Calculations on a (010)-oriented monoclinic LuH2O2Cl surface [#11] (film thickness 6.9 Å) with r2SCAN+D3(BJ)+SOC (remark: doubtful: it includes the strain energy of another functional's geometry) yield a surface formation energy of 0.7 J/m².